Calculations on the (100) surface plane of BiCaS2Cl in #12 (6.6 Å thick layer) with WC yield an electron affinity (EA) of 4.00 eV.
Calculations on a neutral palladium-on-zinc antisite (Pd_Zn) in ZnAuPd2 in #123 (32-atom supercell, elemental reference states) with PET-MAD-S 1.6 (machine-learned potential) yield an E_form of 1.25 eV.
Calculations on ordered Sc0.25In0.5Al0.25N in #160 with MACE-MPA-0 (machine-learned potential) yield a GH of 103.0 GPa, a polycrystalline Young's modulus (Hill) of 261.6 GPa, an elastic constant C11 of 346.7 GPa, an elastic constant C12 of 140.3 GPa, an elastic constant C13 of 89.90 GPa and an elastic constant C33 of 374.1 GPa.
With vdW-DF2, we obtain for Ni3TiSi4 in #6 a DOS within ~0.4 eV of EF of 0.538 states/eV per atom.
Calculations on a neutral missing bismuth atom (v_Bi) in BiPt2Se3 in #166 (48-atom supercell, elemental reference states) with rVV10 yield an E_form of 0.29 eV.
With r2SCAN+rVV10, we obtain for AgNa4I5 in #166 a mh* (harmonic average over directions) of 1.071 m0.
Calculations on Ni2Cu3Ag3Al2 in Pm with DFT-LDA (remark: doubtful: it includes the strain energy of another functional's geometry) yield an enthalpy of formation of 0.09 eV/atom.
Calculations on the (100) surface of YInV2O8 in I-4m2 (10.5 Å film) with GGA-PBEsol yield an electron affinity (EA) of 4.83 eV.
Calculations on the (010) surface plane of Tl3SeF in #11 (8.4 Å thick layer) with MS0 yield a calculated minimum vertical band gap of 1.885 eV.
Calculations on the (0001) surface plane of Rh3Ta in #194 (4.4 Å thick layer) with HSE yield a calculated energy band gap of 0.00 eV.
With PET-OMat-S (machine-learned potential), we obtain for a bismuth dopant on a tantalum site (Bi_Ta) in A15 SnTa3 (1 out of 24) a ΔE_sub of 1.89 eV.
With DFT-LDA, we obtain for the (110) surface plane of TiNaCs2Cl6 in #225 (10.9 Å thick layer) (remark: doubtful: it includes the strain energy of another functional's geometry) an E_surf of 0.35 J/m^2.
Calculations on the (010) surface plane of Bi2In2Ba2P in #12 (6.5 Å thick layer) with HSE yield a DOS within ~0.2 eV of EF of 0.185 states/eV per atom.
With HSE, we obtain for the (11-20) surface plane of Zn2CuPdBa4 in #187 (4.5 Å thick layer) (remark: doubtful: it includes the strain energy of another functional's geometry) an E_surf of 0.42 J/m^2.
Calculations on a neutral iridium-on-iron antisite (Ir_Fe) in Al2Ir2Fe2MnTi in #115 (32-atom supercell, elemental reference states) with r²SCAN (remark: doubtful) yield an E_form of -1.41 eV.
Calculations on the (110) surface plane of CrMo3Nb4 in #123 (11.2 Å thick layer) with GGA-PBEsol yield a nearest-neighbor distance averaged over all atoms of 2.667 Å, a height difference between the highest and lowest nuclei in the film of 8.943 Å and a shortest interatomic distance of 2.518 Å.
Calculations on a thin (101)-oriented layer of InAg2 (roughly 8 Å in thickness, a {610} face of the cubic parent, outermost indium substituted with bismuth) with GGA-PBEsol yield a nearest-neighbor distance averaged over all atoms of 2.861 Å, a thickness between the outermost atoms of 7.700 Å and a dNN between a substituted site and the rest of the film of 2.905 Å.
Calculations on the (110) surface plane of AlCo2Si in #123 (3.8 Å thick layer) with r²SCAN yield a DOS within ~0.2 eV of EF of 0.355 states/eV per atom, a spin polarization ratio near the Fermi energy of 0.07 % and a max. atomic spin moment ms of 1.149 Bohr magnetons.
Calculations on the (100) surface of Nb3Ru4Cu in I4/mmm (11.0 Å film) with r2SCAN+rVV10+SOC yield a DOS within ~0.2 eV of EF of 0.578 states/eV per atom.
With optB86b-vdW, we obtain for Ga substituting for B (6-fold site) in Ru2B3 in P63/mmc (1 in 24) (remark: doubtful: it includes the strain energy of another functional's geometry) a ΔE_sub of 2.08 eV.
With rMGGAC, we obtain for Rh6SrSb3As in #187 a DOS within ~0.4 eV of EF of 0.457 states/eV per atom.
Calculations on the (010) surface plane of ZnCu2SiSSe3 in #8 (11.5 Å thick layer) with HSE yield a nearest-neighbor distance averaged over all atoms of 2.261 Å, a height difference between the highest and lowest nuclei in the film of 11.81 Å and a shortest interatomic distance of 2.151 Å.
With GGA-PBEsol, we obtain for Ta2V3Re6Si in Amm2 an atomic volume of 14.4 Å³/atom.
With r²SCAN, we obtain for a neutral missing gallium atom (v_Ga) (next to 4 P) in ordered GaP0.375As0.375Sb0.25 in #38 (32-site supercell) an average nearest-neighbor outward relaxation at the defect site of -0.050 Å and a maximum host-atom displacement Δr_max of 0.158 Å.